First-principles data

| Crystal | System | Functional | Remark | ¹⁷O NMR quadrupolar coupling parameter C_Q [MHz] |
|---|---|---|---|---|
| amorphous InGaZnO4 with a low mass density of 4.75 g cm⁻³ | O atom (bonded to 1 In, 1 Ga and 1 Zn; to 2 In, 1 Ga and 1 Zn without the defect; 3.86 Å from the defect) at an O vacancy holding two H (charge +2; as one H on metal and a hydroxyl; the missing O was bonded to 2 In and 1 Zn; nearest metals In at 2.0 Å, Zn at 2.5 Å, Zn at 2.8 Å, Zn at 3.7 Å and Ga at 4.0 Å) | LAK on r²SCAN geometries | such values missed their lab check; a learned potential made the glass; includes a lasting rearrangement of the glass | 4.47 |